reaction Ru(PhEt)(chd)* → Ru(chd)* + PhEt* on Ru(10-15) precovered with 1.2 PhEt per nm², 1.69 nm² cell, PhEt: ethylbenzene, chd: 1,3-cyclohexadiene by RPBE//rev-vdW-DF2 (remark: an adsorbate's ring lies on the surface, and has nearly left its metal; the saddle has no imaginary mode on a rigid slab) -> activation barrier from the adsorbed reactant 0.13 eV
amorphous In-Ga mixed oxide with a molar In-to-Ga ratio of 1:1, Ga atom (neighbours O at 1.86, 1.94, 1.94, 1.97 and 1.99 Å; nearest metal Ga at 2.97 Å), defect-free, melt-quenched sample 6 by r²SCAN (remark: not checked against measurements; a learned potential made the glass) -> initial-state Ga 1s binding-energy shift (relative to its element's mean in the defect-free film) 0.14 eV
tetragonal InAlP<sub>2</sub> (P-4m2), Al-site Nb (Nb<sub>Al</sub>) by DD-RSH-CAM -> lowest stable charge -1 e
SiCl<sub>4</sub>* → SiCl<sub>3</sub>* + Cl* on CoSi<sub>2</sub>(111), Si-terminated, 3.6 CO nm⁻² precoverage, A = 1.12 nm² by rev-vdW-DF2 (remark: this method missed its lab check on clean surfaces' barriers) -> activation barrier from the adsorbed reactant 1.24 eV, energy of the transition state relative to the gas-phase reactant 0.78 eV, energy of the transition state less that on the clean surface, both relative to the gas 0.12 eV
anatase TiO<sub>2</sub> (I4<sub>1</sub>/amd), Ti-site Mn (Mn<sub>Ti</sub>), net magnetization 3 μB (q = 0), 4 μB (q = -1) by HSE (remark: the host also self-traps holes; such energies were too low in their lab check) -> vertical emission energy if radiative (hole capture at charge -1) 1.18 eV, vertical photoionization energy (hole release from charge 0) 3.41 eV
gaseous MgH(NEt2), name: (diethylamido)hydridomagnesium by G0W0@ωB97X-D3(BJ)//ωB97X-D3(BJ) (remark: not checked against measurements) -> binding energy of occupied level 2 (counted from the highest, with levels of like energy grouped) 10.0 eV, binding energy of occupied level 3 (counted from the highest, with levels of like energy grouped) 11.1 eV, binding energy of occupied level 4 (counted from the highest, with levels of like energy grouped) 12.0 eV, binding energy of occupied level 5 (counted from the highest, with levels of like energy grouped) 12.3 eV, binding energy of occupied level 6 (counted from the highest, with levels of like energy grouped) 13.1 eV, binding energy of occupied level 7 (counted from the highest, with levels of like energy grouped) 13.3 eV
amorphous SiO<sub>2</sub> with 4.1 OH/nm², band of the symmetric C-H stretch of CH3 bonded to C (2 modes per cell) at the reacting site after the step O-H* + SiMe3(NEt2) → O-SiMe2(NEt2)* + CH4, simulation cell of 1.5 nm² by GGA-PBEsol (remark: such values missed their lab check in r2SCAN+rVV10; one small patch, and a learned potential made the glass; the product may have lower forms) -> harmonic wavenumber (intensity-weighted mean) 2958 cm-1
8-formula-unit CaTiO<sub>3</sub> perovskite supercell with 4 Nd substituted for Ca and 4 Al for Ti, one stress-free quasi-random supercell, space group: P1, pseudocubic axes: a ≤ b ≤ c, single domain, temperature: 0 K, strain: fixed by GGA-PBEsol (remark: the same calculation in r2SCAN+rVV10 missed its lab check; the perovskite cell's tilts and polarity may come from its cation order; the cell is polar, so this may be a frozen ferroelectric's response; r2SCAN+rVV10 overestimates undoped CaTiO3's permittivity) -> lowest principal static permittivity 33.9, middle principal static permittivity 43.3, highest principal static permittivity 46.5
3C-SiC (F-43m), Co on Si's site, net spin 3 μB at charge 0 and 4 μB at charge -1, in a metastable form at charge 0 by HISS (remark: the spin is unsure; such values missed their lab check) -> vertical emission energy if radiative (electron capture at charge 0) 1.36 eV, vertical photoionization energy (electron release from charge -1) 1.97 eV, vertical emission energy if radiative (hole capture at charge -1) 0.78 eV, vertical photoionization energy (hole release from charge 0) 1.40 eV
bond-cleaving attack of F⁻ in water on the Ge–N bond of GeF<sub>3</sub>-NHGe(OH)<sub>3</sub> (a model cluster for an oxidized Ge nitride surface), associative attack at 1 molar etchant, with 3 more water molecules included explicitly by PBE0-D3(BJ)/SMD//B3LYP-D4 (remark: this method missed its lab check) -> Gibbs energy of the fourth transition state relative to the separated reactants (Ge-N breaks, 25 °C) -40.4 kJ/mol, Gibbs energy of the product complex relative to the separated reactants (25 °C) -73.8 kJ/mol
amorphous In-Zn mixed oxide with a molar In-to-Zn ratio of 1:2, O atom (neighbours Zn at 2.00 Å (which has 3 O), In at 2.14 Å (5 O), In at 2.22 Å (5 O), Zn at 2.23 Å (5 O), Zn at 2.24 Å (5 O); 2.85 Å from the defect) at an O vacancy with one H 2.7 Å away (charge 0; as H on metal; the missing O was bonded to 1 In and 3 Zn; the metals nearest to the vacant site are Zn at 1.8 Å, Zn at 1.9 Å, Zn at 1.9 Å, In at 2.6 Å and In at 2.9 Å) by LAK on r2SCAN geometries (remark: a learned potential made the glass; it may ionize in a larger cell; this form is never the stable one in HSE06) -> net s spin on the atom (in its PAW sphere) 0.004 electrons, net p spin on the atom (in its PAW sphere) 0.042 electrons
CdTe, Cd-site Ag (Ag<sub>Cd</sub>), net magnetization 1 μB (q = 0), 0 μB (q = -1) by DD-r2SCAN -> transition level above valence band (0/-1) 0.27 eV, transition level below conduction band (0/-1) 1.53 eV [experimental value: CdTe (F-43m): defect level above the valence band 0.107 eV (for Ag, acceptor, substitutional on Cd site), defect level above the valence band 0.107 eV (for Ag, acceptor, Cd site)]
elementary step *H<sub>2</sub> → 2 *H on Ir(211) in the presence of 2.2 adsorbed EtCp per nm², A = 1.82 nm² by r2SCAN+rVV10//rev-vdW-DF2 (remark: the same calculation in rev-vdW-DF2 missed its lab check on clean surfaces' barriers; any barrier to entering the layer is left out; the saddle is mainly another motion than the bond's breaking; the top lies below the separated reactants or products) -> energy of the transition state relative to the gas-phase reactant -0.07 eV
monoclinic Ga<sub>2</sub>O<sub>3</sub>, Ga-site Mo (Mo<sub>Ga</sub>), charge +1, spin 1, on the Ga site with 6 O at a mean 2.00 Å, about C1 symmetry, nucleus: Ga with 6 O at 1.92 to 2.08 Å, 3.09 Å from the atom with the most spin by HSE (remark: the isotropic part lacks core polarization) -> isotropic ⁶⁹Ga hyperfine coupling a 74.4 MHz, axial ⁶⁹Ga hyperfine coupling b (A∥ = a + 2b) 1.63 MHz
parallel bilayer of GaSe-type AlS on PtS2 sliding from AbC AbbA to AbC BccB stacking, stacking listed bottom to top, anions in uppercase, layers strained to a common in-plane lattice constant by optB86b-vdW (remark: not checked against measurements) -> lattice constant 3.553 Å, change in the electrostatic potential step (vacuum above minus below) -128.5 mV, switchable 2D polarization (half the magnitude of the change in the vertical dipole per area) 0.569 pC/m, peak interlayer shear stress (out of AbC AbbA stacking) 402 MPa
bare Au(111), ordered monolayer of the phosphonic acid C11H26NO3P (R-PO(OH)2 → RPO3H* + ½ H2, R = 11-aminoundecyl), 3.43 molecules per nm², 1 per cell by BEEF-vdW on rev-vdW-DF2 geometries (remark: this kind of calculation missed its lab check; such changes were mostly too negative; without the herringbone reconstruction) -> change in work function on coating -0.94 eV